Crystal & Space group & System & Method & Remark & Result \\
\hline
Sc$_{3}$Cu & Immm, orthorhombic & - & r²SCAN+D3(BJ) & - & atomic volume 20.3 A^3/atom \\
Yb2Ni4As3P & Amm2 & - & GAM & 4f levels left out & computed band gap 0.00 eV \\
Ta2NbVN4 & P-6m2 & - & PBEsol & - & G$_{Hill}$ 246.2 GPa; E$_{VRH}$ 597.6 GPa; elastic stiffness c11 639.9 GPa; elastic stiffness c12 205.1 GPa; elastic stiffness c13 150.4 GPa; elastic stiffness c33 855.4 GPa \\
cubic antiperovskite Rb$_{3}$AuO & - & Se$_{O}$ center, on 1 of 7 sublattice sites & HSE06 & - & computed largest energy gap near the Fermi level 1.316 eV; computed E$_{LUMO}$ − E$_{HOMO}$ 1.316 eV \\
SnGeIn4Te8 & C2/m & sheet, 2 layers & HSE06 & doubtful: the cells may differ in a second way, such as a distortion that only some of them made, so their differences needn't come from the stated change & computed band gap 0.39 eV \\
MgYCo2Cu2 & Imm2 & - & PBEsol & - & density of electronic states g(E) within roughly 0.4 eV on either side of the Fermi level 0.725 states/eV per atom; spin polarization ratio near the Fermi energy -30.08 %; largest on-site spin moment 0.939 μ_B \\
YHOSe & P2$_{1}$/m, monoclinic & - & r²SCAN+D3(BJ)-ATM & - & formation enthalpy -2.22 eV/atom \\
Y2Ni2Sn & - & (010) film, about 11 Å thick, with Au for the outermost Ni & HSE06 & - & density of electronic states g(E) within roughly 0.2 eV on either side of the Fermi level 0.479 states/eV per atom \\
HfSSe & C2/m & - & HISS & - & computed band gap 1.73 eV \\
(100) Mg$_{2}$HgZnSe$_{4}$ surface & I$\bar{4}$2m, tetragonal & d$_{slab}$ = 14.8 Å & N12 & - & VBM depth below vacuum 5.40 eV \\
Ag$_{3}$AsO$_{4}$ & R3c, rhombohedral & - & r²SCAN & - & strong-absorption onset (α = 10 μm⁻¹) 2.965 eV; reflectivity at 589 nm 15.29 %; index of refraction n for 589 nm light 2.255; extinction coefficient k at 589 nm 0.230; index of refraction n for 193 nm light 1.928; extinction coefficient k at 193 nm 0.991 \\
Ba2YMoO6 & Fm-3m & La substituting for Y, 1 in 4 & HSE06 & - & energy of substitution 1.34 eV \\
(10$\bar{1}$0) ordered Si$_{0.5}$Sn$_{0.5}$ surface & P$\bar{3}$m1, trigonal & d$_{slab}$ = 11.0 Å, hydrogen termination & LDA & doubtful: it includes the strain energy of another functional's geometry & excess energy per unit surface area vs. the bulk and free H$_{2}$ molecules 0.180 J m-2 \\
(311) VRh$_{3}$ surface & Pm$\bar{3}$m, cubic & d$_{slab}$ = 6.8 Å & HSE06 & - & density of electronic states g(E) within roughly 0.2 eV on either side of the Fermi level 0.618 states/eV per atom \\
Hf$_{4}$Pd$_{4}$Te$_{15}$Cl & P3m1, trigonal & - & r²SCAN+rVV10 & - & density of electronic states g(E) within roughly 0.4 eV on either side of the Fermi level 0.354 states/eV per atom \\
CaZn$_{4}$Si$_{3}$ & P4/mmm, tetragonal & - & HSE12s & - & bulk modulus B 73 GPa \\
ZrTi2Ru3 & P4/mmm & - & PBEsol & - & atomic volume 15.0 A^3/atom \\
Zr$_{6}$CuTe$_{2}$ & P$\bar{6}$2m, hexagonal & - & optB88-vdW & - & density of electronic states g(E) within roughly 0.2 eV on either side of the Fermi level 0.575 states/eV per atom \\
(100) SrO$_{2}$ surface & Immm, orthorhombic & d$_{slab}$ = 6.3 Å & HLE17 & - & computed E$_{g}$ (direct) 2.585 eV \\
CaBe$_{2}$N$_{2}$ & I4/mcm, tetragonal & P$_{N}$ center, on 1 of 16 sublattice sites & r²SCAN & - & lattice constant a 5.631 Å; cell parameter along the c axis 6.946 Å; average of the 3 shortest interatomic distances from the doping site 1.953 Å; relative change in volume per atom 5.099 % \\
(100) ordered AlP$_{0.4}$As$_{0.6}$ surface & C2, monoclinic & d$_{slab}$ = 8.8 Å & r²SCAN+D4 & - & surface energy per unit area 1.78 J m-2 \\
(010) GdRu$_{2}$B$_{2}$ surface & Fddd, orthorhombic & d$_{slab}$ = 6.7 Å & r²SCAN & - & surface energy per unit area 2.14 J m-2 \\
VCdI4 & C2/m & - & v2-sregTM & - & magnetic moment per atom 0.50 Bohr magnetons per atom \\
CoSb$_{2}$O$_{3}$Br$_{2}$ & - & Pb$_{Sb}$ center in a sheet, Pb doping level: 12.5% & HSE06 & not the ground state; doubtful & VBM depth below vacuum 6.92 eV \\